Calculations on a pair of carbon atoms replacing neighboring selenium atoms on opposite faces of a free-standing 2H-phase WSe$_{2}$ monolayer with rev-vdW-DF2 yield a q at E$_{F}$ = E$_{VBM}$ + E$_{g}$/2 of -1 e.
Calculations on F on As's site in free-standing monolayer arsenene (buckled honeycomb) with HSE yield a q at E$_{F}$ = E$_{VBM}$ + E$_{g}$/2 of 0.00 e, a highest accessible stable charge state q of 0.00 e and a minimum stable defect charge q$_{min}$ of -1 e.